## gaseous Gd(hmds)(C10H9)2 (C10H9 has SMILES Cc1cc2cccc[c-]2c1), from the crystal with space group P21/c, 4 formula units per primitive cell
rev-vdW-DF2 results
dipole moment: 1.22 D
average gadolinium–nitrogen bond length: 2.248 Å
average gadolinium–carbon bond length: 2.701 Å

## gaseous W(CH3N(CH3)NH)Br4
ωB97X-D3(BJ) results
dipole moment: 8.12 D

## gaseous Y(C9H15O2)3(bipy) (C9H15O2 has SMILES CC(C)C(=O)C=C([O-])C(C)C), from the P-1 crystal, 4 f.u. per primitive cell, hypothetical, assumed isostructural with the Er analogue
rev-vdW-DF2 results
dipole moment: 6.07 D
average yttrium–oxygen bond length: 2.309 Å
average yttrium–nitrogen bond length: 2.569 Å

## gaseous Sc((CH3)3CNH)Br2
ωB97X-D3(BJ) results
dipole moment: 5.25 D

## gaseous AlCe(OtBu)7, from the crystal with space group R3, 1 formula unit per primitive cell
rev-vdW-DF2 results
dipole moment: 0.17 D
lowest harmonic frequency ω_min: 16 cm-1
average aluminum–oxygen bond length: 1.763 Å
average cerium–oxygen bond length: 2.335 Å
mean bridged Al-Ce distance: 3.019 Å

## gaseous Zn(C12H28NP2Te2)2 (C12H28NP2Te2 has SMILES CC(C)P(=[Te])(N=P([Te-])(C(C)C)C(C)C)C(C)C), from the crystal with space group P21/c, 4 formula units per primitive cell
rev-vdW-DF2 results
dipole moment: 0.01 D
average zinc–tellurium bond length: 2.660 Å

## gaseous Ir(OH)2F4
ωB97X-D3(BJ) results
dipole moment: 3.01 D

## gaseous Ni(CH3N(CH3)NH)Cp
ωB97X-D3(BJ) results
dipole moment: 3.88 D